At the transition-state theory on r2SCAN+rVV10 (no better than guessing on published processes) level, the initial uptake of tricarbonyl(trimethylenemethane)ruthenium after the inhibitor (dimethylamino)trimethylsilane (100 Pa; a full layer wherever it stays) on bare Ru(0001) surface against a hydroxylated ZrO₂(-111) surface of the monoclinic phase, with 4.5 bridging OH per nm² (p_precursor = 10 Pa) (remark: this method missed its lab check on sticking probabilities; first steps on ideal surfaces, not a film's selectivity; this approach missed its lab check on selectivity; uptake on Ru(0001) is rough) shows a log10 of the uptake selectivity for Ru(0001) over ZrO₂ (ratio of rates) at 150 °C of 32.8.